Computed values

r2SCAN gives an In atom (with a share of the trapped electrons; neighbours O at 2.18, 2.20, 2.35 and 2.49 Å; nearest metal In at 2.78 Å; 4.08 Å from the defect) at interstitial H (charge -1; as a hydroxyl; nearest metals Ga at 2.3 Å, Ga at 2.5 Å, Ga at 2.5 Å, Ga at 2.6 Å and In at 3.0 Å) in amorphous ternary oxide containing indium and gallium in a mole ratio of 1 to 2 (remark: a learned potential made the glass; metals trap two of the electrons, and in HSE06 such forms are almost never as stable as charge +1; includes a lasting rearrangement of the glass) a change in s-orbital occupation in the atomic sphere relative to the same atom in the defect-free structure of 0.16.
r2SCAN predicts that a Zn atom (with a share of the trapped electrons; neighbours O at 1.97, 2.19 and 2.20 Å; nearest metal Zn at 2.45 Å; 2.84 Å from the defect) at interstitial H (charge -1; as a hydroxyl; nearest metals Zn at 2.5 Å, Zn at 2.6 Å, Zn at 2.7 Å, Zn at 2.7 Å and Zn at 2.8 Å) in amorphous In-Zn oxide (In:Zn = 1:3) (remark: a learned potential made the glass; it may ionize in a larger cell; metals trap two of the electrons, and in HSE06 such forms are almost never as stable as charge +1; includes a lasting rearrangement of the glass) has a change in s-orbital occupation in the atomic sphere relative to the same atom in the defect-free structure of 0.05.
r2SCAN predicts that an In atom (with a share of the trapped electrons; neighbours O at 2.12, 2.19 and 2.23 Å; nearest metal Zn at 2.57 Å; 3.89 Å from the defect) at an O vacancy holding one H (charge -1; as H on metal; the missing O was bonded to 1 In and 3 Zn; nearest metals Zn at 1.7 Å, Zn at 1.9 Å, Zn at 2.0 Å, In at 2.4 Å and Zn at 3.6 Å) in amorphous In-Ga-Zn oxide (In:Ga:Zn = 1:1:4) (remark: a learned potential made the glass; it may ionize in a larger cell; metals trap two of the electrons, and in HSE06 such forms are almost never as stable as charge +1; includes a lasting rearrangement of the glass) has a change in s-orbital occupation in the atomic sphere relative to the same atom in the defect-free structure of 0.17.
r2SCAN predicts that a Ga atom (with a share of the trapped electrons; neighbours O at 1.84, 1.86 and 1.94 Å; nearest metal In at 2.76 Å; 1.69 Å from the defect) at an O vacancy (charge 0; the missing O was bonded to 2 In, 1 Ga and 1 Zn; nearest metals In at 1.4 Å, Ga at 1.7 Å, In at 2.5 Å, Zn at 2.6 Å and In at 3.5 Å) in amorphous 10:1:1 indium-gallium-zinc oxide (remark: a learned potential made the glass) has a change in s-orbital occupation in the atomic sphere relative to the same atom in the defect-free structure of 0.08.
r2SCAN gives a Ga atom (with a share of the trapped electrons; neighbours O at 1.85, 1.86 and 1.90 Å; nearest metal In at 2.60 Å; 3.16 Å from the defect) at interstitial H (charge -1; as a hydroxyl; nearest metals Ga at 2.6 Å, In at 2.7 Å, Ga at 2.8 Å, Ga at 2.9 Å and Ga at 3.2 Å) in amorphous ternary oxide containing indium and gallium in a mole ratio of 1 to 5 (remark: a learned potential made the glass; metals trap two of the electrons, and in HSE06 such forms are almost never as stable as charge +1; includes a lasting rearrangement of the glass) a change in s-orbital occupation in the atomic sphere relative to the same atom in the defect-free structure of 0.08.
r2SCAN predicts that a Zn atom (with a share of the trapped electrons; neighbours O at 1.96, 1.99 and 2.07 Å; nearest metal Ga at 2.55 Å; 1.65 Å from the defect) at an O vacancy (charge 0; the missing O was bonded to 1 Ga and 3 Zn; nearest metals Ga at 1.4 Å, Zn at 1.6 Å, Zn at 2.2 Å, Zn at 2.3 Å and Zn at 3.2 Å) in amorphous ternary oxide containing gallium and zinc in a mole ratio of 1 to 2 (remark: a learned potential made the glass) has a change in s-orbital occupation in the atomic sphere relative to the same atom in the defect-free structure of 0.05.
r2SCAN predicts that an In atom (with a share of the trapped electrons; neighbours O at 2.12, 2.14, 2.21 and 2.33 Å; nearest metal In at 2.91 Å; 1.77 Å from the defect) at an O vacancy (charge 0; the missing O was bonded to 2 In and 1 Ga; nearest metals In at 1.3 Å, In at 1.8 Å, Ga at 2.9 Å, Zn at 3.3 Å and Zn at 3.5 Å) in amorphous 1:3:2 indium-gallium-zinc oxide (remark: a learned potential made the glass) has a change in s-orbital occupation in the atomic sphere relative to the same atom in the defect-free structure of 0.08.
r2SCAN gives an In atom (with a share of the trapped electrons; neighbours O at 2.14, 2.15, 2.20 and 2.34 Å; nearest metal Ga at 2.69 Å; 1.87 Å from the defect) at an O vacancy with one H 3.2 Å away (charge -1; as H on metal; the missing O was bonded to 1 In, 1 Ga and 2 Zn; the metals nearest to the vacant site are Ga at 1.5 Å, In at 1.9 Å, Zn at 2.2 Å, In at 3.0 Å and In at 3.6 Å) in amorphous 2:1:2 indium-gallium-zinc oxide (remark: a learned potential made the glass; metals trap two of the electrons, and in HSE06 such forms are almost never as stable as charge +1) a change in s-orbital occupation in the atomic sphere relative to the same atom in the defect-free structure of 0.10.
r2SCAN gives a Ga atom (with a share of the trapped electrons; neighbours O at 1.91, 2.01, 2.09 and 2.29 Å; nearest metal Ga at 2.92 Å; 1.55 Å from the defect) at an O vacancy (charge 0; the missing O was bonded to 2 In and 2 Ga; nearest metals Ga at 1.6 Å, In at 2.1 Å, Ga at 2.2 Å, In at 2.4 Å and Ga at 3.4 Å) in amorphous ternary oxide containing indium and gallium in a mole ratio of 2 to 1 (remark: a learned potential made the glass; the structure isn't a minimum in HSE06) a change in s-orbital occupation in the atomic sphere relative to the same atom in the defect-free structure of 0.11.
r2SCAN gives an In atom (with a share of the trapped electrons; neighbours O at 2.11, 2.12 and 2.12 Å; nearest metal In at 2.70 Å; 3.25 Å from the defect) at interstitial H (charge -1; as a hydroxyl; nearest metals Ga at 2.4 Å, Ga at 2.5 Å, In at 2.6 Å, Ga at 2.8 Å and In at 3.2 Å) in amorphous 2:3:1 indium-gallium-zinc oxide (remark: a learned potential made the glass; the structure isn't a minimum in HSE06; metals trap two of the electrons, and in HSE06 such forms are almost never as stable as charge +1) a change in s-orbital occupation in the atomic sphere relative to the same atom in the defect-free structure of 0.15.